First-principles data

We ran r²SCAN on the (010) facet of Co5FeZr6 (Cmmm) (6.7 Å thick) and found that its surface energy is 2.03 J/m2.
We ran HSE on the (010) surface of Sc2Te3 (C2/m) (18.2 Å film) and found that its surface energy is 0.33 J/m2.
We ran PET-MAD-S 1.6 (machine-learned potential) on the (001) facet of Sn2AuSr (Cmcm) (7.0 Å thick) and found that its surface energy is 0.61 J/m2.
When the (001) facet of Sn4AuSb (C2/c) (8.8 Å thick) is calculated with PET-OMAD-S (machine-learned potential), the surface energy is 0.38 J/m2.
When the (11-20) facet of BiY4Mg3 (R-3m) (13.3 Å thick) is calculated with HSE12s (remark: doubtful: it includes the strain energy of another functional's geometry), the surface energy is 0.88 J/m2.
We ran GGA-PBEsol on the (010) facet of Ge3Se2Te (P21/m) (6.1 Å thick) and found that its surface energy is 0.43 J/m2.
When the (100) facet of RhIr2Cr (I-4m2) (7.5 Å thick) is calculated with MS0 (remark: doubtful: it includes the strain energy of another functional's geometry), the surface energy is 3.09 J/m2.
We ran r²SCAN on the (11-20) surface of CuIrS2 (R-3m) (7.1 Å film) and found that its surface energy is 1.03 J/m2.
When the (110) facet of InPtY2 (P4/mmm) (12.5 Å thick) is calculated with PET-OMat-S (machine-learned potential), the surface energy is 0.89 J/m2.
When the (100) surface of Ag2CuSnSe4 (I-4) (5.9 Å film) is calculated with r²SCAN, the surface energy is 0.47 J/m2.
When the (110) facet of Cu7Rh3 (C2/m) (3.5 Å thick) is calculated with r²SCAN, the surface energy is 2.08 J/m2.
We ran rigid-ion Morse (force field) on the (101) facet of α-cristobalite SiO2 (P41212) (4.1 Å thick) and found that its surface energy is 1.27 J/m2. In experiments on SiO2 (amorphous), the mean surface energy is 0.259 J/m² (296 K, surface enthalpy, dried precipitated silica gel, heat of solution calorimetry).
When the (010) facet of WCaO4 (P2/c) (5.8 Å thick) is calculated with MACE-MPA-0 (machine-learned potential), the surface energy is 0.46 J/m2.
When the (010) facet of Nb3Ti2N5 (C2/m) (6.5 Å thick) is calculated with PET-MAD-S 1.6 (machine-learned potential) (remark: doubtful: the cell's symmetry or starting geometry may have kept it from a lower structure), the surface energy is 1.10 J/m2.
When the (010) facet of AgLaBaS3 (P21/m) (8.5 Å thick) is calculated with BLYP (remark: doubtful: it includes the strain energy of another functional's geometry), the surface energy is 0.60 J/m2.
When the (110) surface of IrRhZnAl (F-43m) (10.5 Å film) is calculated with PET-OMAD-S (machine-learned potential), the surface energy is 2.10 J/m2.